Calculated properties

B3LYP-D4/C-PCM run on the intermediate in the aqueous cleavage of the Si-C bond of SiF3-CH2OH (a cluster model of a low-k film, as made or after a plasma) by water, 3 further explicit waters, in pure water, associative path; at this point: adduct finished: interatomic distance r(Si-C) for the bond to the departing group = 1.891 Å, new Si–O bond length = 1.690 Å, angle θ between the newly formed bond and the bond to the leaving group (LG) = 121 °
ωB97X-D3(BJ) run on SiH(CH3)(OCH3)2 + CH3OH → SiH(OCH3)3 + CH4 protolysis transition state in the gas phase, singlet-state reaction finished: r(Si–C) for the bond being broken = 2.13 Å, Si–C Mayer BO (bond being broken) = 0.72, r(H–O) for the bond being broken = 1.16 Å, H–O Mayer BO (bond being broken) = 0.49, incipient Si–O bond distance = 1.84 Å, Mayer bond order of the forming Si-O bond = 0.67